Simulation summary

Formula	Symmetry	Case	Functional	Remark	Result
CrLi8	I4/mmm, no. 139	-	MACE-MPA-0 (machine-learned potential)	doubtful: it relaxed to a cell whose proportions differ from the given one's by over 8%	formation energy per atom 0.18 eV per atom
Pd7Zn	Fm-3m, no. 225	-	PBEsol+DMFT	-	theoretical band gap 0.00 eV
Mo3Si4Ge2	C2, no. 5	-	r2SCAN	-	formation energy per atom -0.28 eV per atom
delta-GaSe	P63mc	+2% uniaxial strain along [1-100]	r2SCAN+D3(BJ)	-	minimum optical phonon frequency ω_min at the Γ point (imaginary modes negative) 12.02 cm^-1
Y2AlInO6	P2_1/c, no. 14	-	HSE06	-	theoretical band gap 5.83 eV
Ga2Al2P3N	P3m1, no. 156	-	PBEsol	-	minimum optical phonon frequency ω_min at the Γ point (imaginary modes negative) 63.22 cm^-1
RbNa2TeF	P4/mmm, no. 123	-	PBEsol	-	C13 7.23 GPa; C33 66.27 GPa; C44 8.55 GPa; ν_VRH 0.269; longitudinal sound speed in the polycrystalline material 3.507 km/s; shear sound speed (polycrystalline) 1.973 km/s
ZnHfN2	I41/amd	-	HSE12s	-	theoretical band gap 2.12 eV
NiAl4Si	P4/mmm	-	PET-OMat-S (machine-learned potential)	without LO-TO splitting	top zone-centre optical mode 327 cm^-1
Zr3V2NbN6	P3m1, no. 156	-	MACE-MPA-0 (machine-learned potential)	-	Voigt–Reuss–Hill shear modulus 102.5 GPa; E_VRH 269.2 GPa; C11 372.9 GPa; C12 167.9 GPa; C13 185.2 GPa; C33 346.4 GPa
TiCr3N4	Pm-3m, no. 221	-	WC	not the ground state	average DOS within approximately ±0.4 eV of the Fermi level 0.649 states/eV per atom; spin polarisation in the vicinity of the Fermi level 47.42 %; highest spin moment of any atom 2.349 μB
LiYPdGe	F-43m, no. 216	-	MS2	-	formation energy per atom -0.75 eV per atom